DFT results

DFT (r2SCAN) gives digold trioxide (Au2O3) [Fdd2] a density of 11.08 g/cm³, an energy above competing phases of -46 meV/atom and a cohesive energy of 3.22 eV/atom. In the lab, it shows a density of 11.33 g/cm³.
DFT (r2SCAN) gives Cs2RbBiF6 [Fm-3m] an electronic permittivity by r2SCAN of 2.26.